First-principles data

amorphous Ta2N with one Ta atom replaced by Re, mean across local environments, one per site by RPBE on r²SCAN geometries (remark: not checked against measurements; a learned potential made the glass; sites were chosen for an easy hop of the host's atom) → binding energy to a neighbouring Ta vacancy (positive if they attract) -0.12 eV, barrier to hop into a neighbouring Ta vacancy 0.48 eV, activation energy of the vacancy hop relative to Ta's own (barrier difference less binding) -0.06 eV
amorphous TaN with one Ta atom replaced by Bi, mean across local environments, one per site by RPBE on r²SCAN geometries (remark: not checked against measurements; a learned potential made the glass; some hops differ from the host atom's; only 2 sites gave a value; sites were chosen for an easy hop of the host's atom) → binding energy to a neighbouring Ta vacancy (positive if they attract) 2.10 eV
amorphous Ta36Si14N50 with one Ta atom replaced by Pd, mean across local environments, one per site by PBEsol on r²SCAN geometries (remark: not checked against measurements; a learned potential made the glass; the glass settled further at some sites; some hops differ from the host atom's; only 1 site gave a value; sites were chosen for an easy hop of the host's atom) → binding energy to a neighbouring Ta vacancy (positive if they attract) -0.73 eV, activation energy of the vacancy hop relative to Ta's own (barrier difference less binding) 0.21 eV
amorphous Ta4N5 with one Ta atom replaced by Pt, mean across local environments, one per site by PBEsol on r²SCAN geometries (remark: not checked against measurements; a learned potential made the glass; some hops don't start from their lowest state; some hops differ from the host atom's; sites were chosen for an easy hop of the host's atom) → binding energy to a neighbouring Ta vacancy (positive if they attract) -0.44 eV
Au on Ta's site in amorphous Ta2N, mean over sites by r2SCAN (remark: not checked against measurements; a learned potential made the glass; some hops differ from the host atom's; only 1 site gave a value; sites were chosen for an easy hop of the host's atom) → binding energy to a neighbouring Ta vacancy (positive if they attract) 0.47 eV, activation energy of the vacancy hop relative to Ta's own (barrier difference less binding) -0.85 eV
Pd on Ta's site in amorphous Ta50Si20N30, mean over sites by PBEsol on r²SCAN geometries (remark: not checked against measurements; a learned potential made the glass; sites were chosen for an easy hop of the host's atom) → binding energy to a neighbouring Ta vacancy (positive if they attract) 0.11 eV, barrier to hop into a neighbouring Ta vacancy 0.60 eV, activation energy of the vacancy hop relative to Ta's own (barrier difference less binding) -1.24 eV
amorphous Ta39Al14N47 with one Ta atom replaced by Ir, mean across local environments, one per site by RPBE on r²SCAN geometries (remark: not checked against measurements; a learned potential made the glass; some hops don't start from their lowest state; sites were chosen for an easy hop of the host's atom) → binding energy to a neighbouring Ta vacancy (positive if they attract) -0.46 eV, barrier to hop into a neighbouring Ta vacancy 1.33 eV, activation energy of the vacancy hop relative to Ta's own (barrier difference less binding) -0.06 eV
amorphous Ru50Ta50 with one Ta atom replaced by Mg, mean across local environments, one per site by RPBE on r²SCAN geometries (remark: not checked against measurements; a learned potential made the glass; only 2 sites gave a value; sites were chosen for an easy hop of the host's atom) → binding energy to a neighbouring Ta vacancy (positive if they attract) 0.10 eV, barrier to hop into a neighbouring Ta vacancy 0.21 eV